DFT results

OFR2 run on VMo3Ga2C2 (space group P3m1), neutral Ga-on-V antisite, 32-atom cell finished: DOS within ~0.4 eV of EF = 0.574 states/eV per atom
vdW-DF2 run on Pd2Cu2InSn (space group No. 107), (100) surface, d_slab = 7.5 Å finished: vacuum work function = 4.50 eV